First-principles data

[HSE06 hybrid DFT] double perovskite Ba2YBiO6 [Fm-3m]: HSE06 Fermi surface complexity factor for electrons = 2.5, HSE06 electron effective mass along the lightest direction = 0.48 mₑ, maximum eigenvalue of the electron effective mass tensor at the HSE06 level = 0.48 mₑ, minimum vertical separation between the two lowest conduction bands near the CBM (HSE06) = 2.34 eV, assured HSE06 conduction-band complexity factor = 1, assured electron density-of-states effective mass (HSE06) = 0.44 mₑ
[HSE06 hybrid DFT] double perovskite strontium aluminum niobate: HSE06 Fermi surface complexity factor for electrons = 2.4, HSE06 electron effective mass along the lightest direction = 1.15 mₑ, maximum eigenvalue of the electron effective mass tensor at the HSE06 level = 1.15 mₑ, minimum vertical separation between the two lowest conduction bands near the CBM (HSE06) = 0.00 eV, assured HSE06 conduction-band complexity factor = 2.4, assured electron density-of-states effective mass (HSE06) = 2.05 mₑ
[HSE06 hybrid DFT] CaCd3O4 [Cmmm]: HSE06 Fermi surface complexity factor for electrons = 1, HSE06 electron effective mass along the lightest direction = 0.22 mₑ, maximum eigenvalue of the electron effective mass tensor at the HSE06 level = 0.22 mₑ, assured HSE06 conduction-band complexity factor = 1, assured electron density-of-states effective mass (HSE06) = 0.22 mₑ, smallest HSE06 direct gap between the first and second conduction bands near the band edge (up to 5 eV) = 4.48 eV
[HSE06 hybrid DFT] CdCN2 [R-3m]: HSE06 Fermi surface complexity factor for electrons = 3.2, HSE06 electron effective mass along the lightest direction = 0.51 mₑ, maximum eigenvalue of the electron effective mass tensor at the HSE06 level = 0.81 mₑ, assured HSE06 conduction-band complexity factor = 1.5, assured electron density-of-states effective mass (HSE06) = 0.93 mₑ, smallest HSE06 direct gap between the first and second conduction bands near the band edge (up to 5 eV) = 3.33 eV
[HSE06 hybrid DFT] Ca2V2O7 (calcium pyrovanadate) [P-1]: HSE06 Fermi surface complexity factor for electrons = 0.3, HSE06 electron effective mass along the lightest direction = 32.67 mₑ, minimum vertical separation between the two lowest conduction bands near the CBM (HSE06) = 0.02 eV, assured HSE06 conduction-band complexity factor = 0.3, assured electron density-of-states effective mass (HSE06) = 13.52 mₑ, smallest HSE06 direct gap between the first and second conduction bands near the band edge (up to 5 eV) = 0.02 eV
[HSE06 hybrid DFT] In3GaO6 [R-3]: HSE06 Fermi surface complexity factor for electrons = 1, HSE06 electron effective mass along the lightest direction = 0.23 mₑ, maximum eigenvalue of the electron effective mass tensor at the HSE06 level = 0.24 mₑ, assured HSE06 conduction-band complexity factor = 1, assured electron density-of-states effective mass (HSE06) = 0.23 mₑ, smallest HSE06 direct gap between the first and second conduction bands near the band edge (up to 5 eV) = 4.11 eV
[HSE06 hybrid DFT] BaCd2O3 [Pmmn]: HSE06 Fermi surface complexity factor for electrons = 1, HSE06 electron effective mass along the lightest direction = 0.27 mₑ, maximum eigenvalue of the electron effective mass tensor at the HSE06 level = 0.32 mₑ, minimum vertical separation between the two lowest conduction bands near the CBM (HSE06) = 1.75 eV, assured HSE06 conduction-band complexity factor = 1, assured electron density-of-states effective mass (HSE06) = 0.29 mₑ
[HSE06 hybrid DFT] Mg2InTaO6 [R3]: HSE06 Fermi surface complexity factor for electrons = 2.9, HSE06 electron effective mass along the lightest direction = 1.17 mₑ, maximum eigenvalue of the electron effective mass tensor at the HSE06 level = 1.19 mₑ, minimum vertical separation between the two lowest conduction bands near the CBM (HSE06) = 0.79 eV, assured HSE06 conduction-band complexity factor = 2.9, assured electron density-of-states effective mass (HSE06) = 2.41 mₑ